PET-OMAD-S (machine-learned potential) run on monoclinic ScNbVMo [Pm], +1.5% uniaxial strain parallel to [100] finished: energy relative to the unstrained cell = 0.998 meV/atom, uniaxial stress, positive in tension = 1.318 GPa
DFT-PBEsol run on ScIn2GaO6 [R3], +1% uniaxial strain along [1-100] finished: energy relative to the unstrained cell = 0.672 meV/atom, uniaxial stress, positive in tension = 2.011 GPa
Stillinger-Weber (force field) run on rhombohedral Cd7S5Se2 [R3m], -3% biaxial strain parallel to (0001) finished: energy relative to the unstrained cell = 19.82 meV/atom, mean in-plane stress, positive in tension = -4.261 GPa
LAK run on trigonal ordered Ga0.75Al0.25N [P3m1], +1.6% uniaxial strain parallel to [0001] finished: energy relative to the unstrained cell = 3.027 meV/atom, uniaxial stress, positive in tension = 5.473 GPa
MACE-MPA-0 (machine-learned potential) run on HgZn4S5 [R3m], -1% uniaxial strain along [1-100] finished: energy relative to the unstrained cell = 0.478 meV/atom, uniaxial stress, positive in tension = -0.711 GPa
MACE-MPA-0+D3(BJ) (machine-learned potential) run on WMoS3Te [Imm2], -1.5% biaxial strain in the (010) plane finished: energy relative to the unstrained cell = 7.259 meV/atom, mean in-plane stress, positive in tension = -4.074 GPa
MACE-MPA-0 (machine-learned potential) run on rock-salt SnTe, +1% biaxial strain parallel to (001) finished: energy relative to the unstrained cell = 2.061 meV/atom, mean in-plane stress, positive in tension = 0.987 GPa
PET-MAD-S 1.6 (machine-learned potential) run on trigonal Cd3SeTe2 [P3m1], -0.5% uniaxial strain parallel to [1-100] finished: energy relative to the unstrained cell = 0.115 meV/atom, uniaxial stress, positive in tension = -0.211 GPa